Li2MgZnAs2 (P-4m2) by HSE06 hybrid DFT => calculated band gap 1.81 eV
SnCuPTe (R3m), same cell size and shape as CuSnAsTe by r2SCAN meta-GGA => min. optical phonon freq. at Γ (imag. as negative) 49.14 cm⁻¹
Pd4Cr (I4/m) by MACE-MPA-0 (machine-learned potential) (remark: not the ground state; without LO-TO splitting) => highest-frequency Γ mode without LO–TO splitting 185 cm⁻¹
Hg2Mg2Se3Te (R3m), ε_biax = +2% in the (11-20) plane by MACE-MPA-0 (machine-learned potential) => E(ε) − E(0) 5.056 meV/atom, mean in-plane stress σ∥ (positive = tensile) 1.303 GPa